Computed values

compound  space group  functional  result
AgIn(SeO4)2  C2/m  r2SCAN  root-mean-square displacement of Ag along one axis at 298 K 0.162 angstrom; root-mean-square displacement of In along one axis at 298 K 0.100 angstrom; root-mean-square displacement of Se along one axis at 298 K 0.098 angstrom; root-mean-square displacement of O along one axis at 298 K 0.135 angstrom
Ca5Si3  I4/mcm  r2SCAN  root-mean-square displacement of Ca along one axis at 298 K 0.110 angstrom; root-mean-square displacement of Si along one axis at 298 K 0.099 angstrom
monoclinic YMnF$_{5}$  C2/c, no. 15  r²SCAN+U  root-mean-square displacement of Y along one axis at 298 K 0.082 angstrom; root-mean-square displacement of Mn along one axis at 298 K 0.090 angstrom; root-mean-square displacement of F along one axis at 298 K 0.147 angstrom
TaSe3  P21/m  r²SCAN+rVV10  root-mean-square displacement of Ta along one axis at 298 K 0.073 angstrom; root-mean-square displacement of Se along one axis at 298 K 0.085 angstrom
monoclinic Ca$_{3}$Zn$_{2}$P$_{4}$  C2/m, no. 12  r2SCAN  root-mean-square displacement of Ca along one axis at 298 K 0.096 angstrom; root-mean-square displacement of Zn along one axis at 298 K 0.095 angstrom; root-mean-square displacement of P along one axis at 298 K 0.089 angstrom
MgZn2WN4  I-42m  r2SCAN  root-mean-square displacement of Mg along one axis at 298 K 0.078 angstrom; root-mean-square displacement of Zn along one axis at 298 K 0.078 angstrom; root-mean-square displacement of W along one axis at 298 K 0.056 angstrom; root-mean-square displacement of N along one axis at 298 K 0.074 angstrom
rhombohedral Mn$_{3}$CrS$_{6}$  R-3, no. 148  r2SCAN  root-mean-square displacement of Mn along one axis at 298 K 0.092 angstrom; root-mean-square displacement of Cr along one axis at 298 K 0.094 angstrom; root-mean-square displacement of S along one axis at 298 K 0.101 angstrom
MgCo3MnO8  C2  r²SCAN+U  root-mean-square displacement of Mg along one axis at 298 K 0.091 angstrom; root-mean-square displacement of Co along one axis at 298 K 0.059 angstrom; root-mean-square displacement of Mn along one axis at 298 K 0.062 angstrom; root-mean-square displacement of O along one axis at 298 K 0.071 angstrom
tetragonal BaMg$_{4}$Ge$_{3}$  P4/mmm, no. 123  r2SCAN  root-mean-square displacement of Ba along one axis at 298 K 0.096 angstrom; root-mean-square displacement of Mg along one axis at 298 K 0.100 angstrom; root-mean-square displacement of Ge along one axis at 298 K 0.088 angstrom
L21 Pd$_{2}$ZrIn  -  r2SCAN  root-mean-square displacement of Pd along one axis at 298 K 0.134 angstrom; root-mean-square displacement of Zr along one axis at 298 K 0.100 angstrom; root-mean-square displacement of In along one axis at 298 K 0.107 angstrom
Ca2AlNbO6  P21/c  r2SCAN  root-mean-square displacement of Ca along one axis at 298 K 0.081 angstrom; root-mean-square displacement of Al along one axis at 298 K 0.058 angstrom; root-mean-square displacement of Nb along one axis at 298 K 0.053 angstrom; root-mean-square displacement of O along one axis at 298 K 0.075 angstrom
hexagonal YZn$_{5}$  P6/mmm, no. 191  r2SCAN  root-mean-square displacement of Y along one axis at 298 K 0.092 angstrom; root-mean-square displacement of Zn along one axis at 298 K 0.097 angstrom
orthorhombic Ca$_{4}$Mn$_{2}$O$_{7}$  Cmce, no. 64  r²SCAN+U  root-mean-square displacement of Ca along one axis at 298 K 0.088 angstrom; root-mean-square displacement of Mn along one axis at 298 K 0.063 angstrom; root-mean-square displacement of O along one axis at 298 K 0.091 angstrom
monoclinic MgMnSi$_{2}$O$_{6}$  C2/c, no. 15  r²SCAN+U  root-mean-square displacement of Mg along one axis at 298 K 0.089 angstrom; root-mean-square displacement of Mn along one axis at 298 K 0.078 angstrom; root-mean-square displacement of Si along one axis at 298 K 0.069 angstrom; root-mean-square displacement of O along one axis at 298 K 0.090 angstrom
AlTiO₃  P1, No. 1  r²SCAN+U  root-mean-square displacement of Al along one axis at 298 K 0.059 angstrom; root-mean-square displacement of Ti along one axis at 298 K 0.058 angstrom; root-mean-square displacement of O along one axis at 298 K 0.065 angstrom
cubic strontium phosphide (Sr$_{3}$P$_{2}$)  Ia-3, no. 206  r²SCAN+rVV10  root-mean-square displacement of Sr along one axis at 298 K 0.112 angstrom; root-mean-square displacement of P along one axis at 298 K 0.112 angstrom
tetragonal Ca$_{2}$Sb  I4/mmm, no. 139  r²SCAN+rVV10  root-mean-square displacement of Ca along one axis at 298 K 0.110 angstrom; root-mean-square displacement of Sb along one axis at 298 K 0.096 angstrom
orthorhombic AuAsS  Pca2$_{1}$, no. 29  r²SCAN+rVV10  root-mean-square displacement of Au along one axis at 298 K 0.111 angstrom; root-mean-square displacement of As along one axis at 298 K 0.108 angstrom; root-mean-square displacement of S along one axis at 298 K 0.112 angstrom
Al10Ge2O19  Cmc21  r2SCAN  root-mean-square displacement of Al along one axis at 298 K 0.064 angstrom; root-mean-square displacement of Ge along one axis at 298 K 0.061 angstrom; root-mean-square displacement of O along one axis at 298 K 0.076 angstrom
rhombohedral Al$_{6}$Ge$_{5}$  R-3c, no. 167  r2SCAN  root-mean-square displacement of Al along one axis at 298 K 0.104 angstrom; root-mean-square displacement of Ge along one axis at 298 K 0.093 angstrom
SrMg2P2  P-3m1  r2SCAN  root-mean-square displacement of Sr along one axis at 298 K 0.090 angstrom; root-mean-square displacement of Mg along one axis at 298 K 0.091 angstrom; root-mean-square displacement of P along one axis at 298 K 0.082 angstrom
hexagonal Rb$_{2}$Te$_{2}$  P-62m, no. 189  r²SCAN+rVV10  root-mean-square displacement of Rb along one axis at 298 K 0.179 angstrom; root-mean-square displacement of Te along one axis at 298 K 0.177 angstrom
trigonal LaGaTeO$_{6}$  P-31c, no. 163  r2SCAN  root-mean-square displacement of La along one axis at 298 K 0.080 angstrom; root-mean-square displacement of Ga along one axis at 298 K 0.071 angstrom; root-mean-square displacement of Te along one axis at 298 K 0.061 angstrom; root-mean-square displacement of O along one axis at 298 K 0.086 angstrom
rhombohedral La$_{2}$GeI$_{2}$  R-3m, no. 166  r²SCAN+rVV10  root-mean-square displacement of La along one axis at 298 K 0.093 angstrom; root-mean-square displacement of Ge along one axis at 298 K 0.095 angstrom; root-mean-square displacement of I along one axis at 298 K 0.119 angstrom
AgCuHgGeS4  I-4  r2SCAN  root-mean-square displacement of Ag along one axis at 298 K 0.169 angstrom; root-mean-square displacement of Cu along one axis at 298 K 0.139 angstrom; root-mean-square displacement of Hg along one axis at 298 K 0.159 angstrom; root-mean-square displacement of Ge along one axis at 298 K 0.095 angstrom; root-mean-square displacement of S along one axis at 298 K 0.113 angstrom
triclinic LaNiO$_{2}$(O$_{2}$)  P-1, no. 2  r²SCAN+U  root-mean-square displacement of La along one axis at 298 K 0.078 angstrom; root-mean-square displacement of Ni along one axis at 298 K 0.077 angstrom; root-mean-square displacement of O along one axis at 298 K 0.094 angstrom
monoclinic BaAl$_{2}$TeO$_{6}$  C2/c, no. 15  r2SCAN  root-mean-square displacement of Ba along one axis at 298 K 0.088 angstrom; root-mean-square displacement of Al along one axis at 298 K 0.076 angstrom; root-mean-square displacement of Te along one axis at 298 K 0.080 angstrom; root-mean-square displacement of O along one axis at 298 K 0.102 angstrom
monoclinic Y$_{4}$OsBr$_{4}$  C2/c, no. 15  r²SCAN+rVV10  root-mean-square displacement of Y along one axis at 298 K 0.090 angstrom; root-mean-square displacement of Os along one axis at 298 K 0.075 angstrom; root-mean-square displacement of Br along one axis at 298 K 0.117 angstrom
monoclinic MgIn$_{2}$F$_{8}$  C2/m, no. 12  r2SCAN  root-mean-square displacement of Mg along one axis at 298 K 0.083 angstrom; root-mean-square displacement of In along one axis at 298 K 0.080 angstrom; root-mean-square displacement of F along one axis at 298 K 0.111 angstrom
PbFCl-type bismuth oxybromide  -  r²SCAN+rVV10  root-mean-square displacement of Bi along one axis at 298 K 0.093 angstrom; root-mean-square displacement of O along one axis at 298 K 0.090 angstrom; root-mean-square displacement of Br along one axis at 298 K 0.109 angstrom
monoclinic CoFeF$_{4}$  P2$_{1}$/c, no. 14  r²SCAN+U  root-mean-square displacement of Co along one axis at 298 K 0.082 angstrom; root-mean-square displacement of Fe along one axis at 298 K 0.084 angstrom; root-mean-square displacement of F along one axis at 298 K 0.110 angstrom
trigonal calcium carbonate (CaCO$_{3}$)  P321, no. 150  r2SCAN  root-mean-square displacement of Ca along one axis at 298 K 0.102 angstrom; root-mean-square displacement of C along one axis at 298 K 0.101 angstrom; root-mean-square displacement of O along one axis at 298 K 0.137 angstrom